Computed values

crystal & space group & system & method & specific surface energy [J/m2] \\
\hline
L12 ScGa3 & Pm-3m & (110) surface, ending in half a plane of Ga over ScGa & DFT (r2SCAN) & 1.07 \\
Be(H2PO2)2 (beryllium hypophosphite) & P41212 & (001) facet, terminated by H over P & r²SCAN+rVV10 & 0.20 \\